Simulation summary

1. Rh substituting for Al at the Σ3 (111)[11̄0] symmetric tilt grain boundary in RhAl with the CsCl structure, antisite atoms at a planar density of 1 per 0.61 nm²: RPBE (remark: not checked against measurements) segregation energy from a substitutional site in bulk RhAl (negative if bound) (most stable site) -0.41 eV